DFT results

Q: What does CCSD(T)//ωB97X-D3(BJ) give for the gas-phase dissociative electron attachment e⁻ + SiFBr3 → SiBr3⁻ + F (remark: not checked against measurements)?
A: The thermodynamic threshold (T = 0 K) is 3.33 eV.